Simulation summary

A15 Nb₃Pb; B3LYP; a-axis length 5.397 Å [expt.: a = 5.27 Å (Cr3Si type)]
spinel ZnGa₂O₄ (Fd3̄m, No. 227); PBE0; mean atomic volume 10.3 Å³ per atom
zinc-blende GaAs (F-43m), on the r2SCAN structure; HSE06; calculated minimum direct energy gap 1.36 eV [expt.: band gap = 1.4 eV (cubic, 298 K)]
C14 NbMn₂; LAK; mean atomic volume 16.1 Å³ per atom